Simulation summary

formula	system	method	remark	⁷¹Ga quadrupole coupling constant (C_Q) [MHz]
a-InGaZnO4 cooled at a rate of 270 × 10¹² K/s	Ga atom (bonded to 5 O; 3.07 Å from the defect) at interstitial H (charge +1; as a hydroxyl; nearest metals Ga at 2.4 Å, In at 2.6 Å, In at 2.8 Å, Zn at 2.9 Å and Ga at 3.1 Å)	HSE06 on r2SCAN geometries	such values missed their lab check; a learned potential made the glass	-17.2